β-Si3N4 (P63/m), B substituting for Si, 1 in 12
functional: PBE
remark: doubtful: the moment doesn't fit the electron count, so bands are partly filled on this k-mesh
total magnetization of the cell: 0.778 μB
largest on-site spin moment: 0.166 μB

O4RhRu (P21/c, no. 14)
functional: PBE
ΔHf: -0.93 eV/atom

CoAgIr (Imm2), (100) surface, 6.7 Å film
functional: PBEsol
mean nearest-neighbor separation: 2.495 Å
film thickness (nucleus to nucleus): 5.718 Å
minimum interatomic distance: 2.369 Å

C3Ge2Si3 (Fmm2, no. 42), (110) face, 7.1 Å thick layer
functional: vdW-DF-cx
remark: doubtful: it includes the strain energy of another functional's geometry
E_surf: 1.91 J m⁻²

Cl6Cs2Ta (Fm-3m, no. 225), Sb at the Ta position, substituted fraction x = 1/4
functional: r2SCAN
remark: doubtful: the average over energy may be far from the value at the Fermi level itself, and can even change the other way
density of states N(E) averaged over approximately EF ± 0.4 eV: 0.323 states/eV per atom

Ba2NbO6Ru (Fm-3m, no. 225)
functional: r2SCAN
largest on-site spin moment: 0.639 μB

ordered In0.5Al0.5As (P3m1, no. 156), (11-20) face, 8.3 Å thick layer
functional: LDA
CBM depth below vacuum: 3.92 eV

GeHf3N8Si2 (Pm, no. 6)
functional: PBEsol
remark: doubtful
ΔHf: -1.12 eV/atom

Ag3Cl4Cu (P-43m, no. 215)
functional: r2SCAN+D3(BJ)
remark: doubtful: it includes the strain energy of another functional's geometry
formation energy referenced to the F-43m phases of CuCl and AgCl: 0.671 meV per atom

MoS2TaTe2 (P3m1, no. 156), P at the S position (next to 3 Mo), substituted fraction x = 1/8
functional: MACE-MPA-0 (machine-learned potential)
remark: doubtful: it includes the strain energy of another functional's geometry
substitution energy E_sub: 1.18 eV

antifluorite lithium selenide, (111) face, 13.7 Å thick layer
functional: SCAN
ionization energy: 4.77 eV

Co3Al8 (C2/m), (100) surface, 8.0 Å film
functional: PBE
remark: doubtful: it includes the strain energy of another functional's geometry
E_surf: 0.97 J m⁻²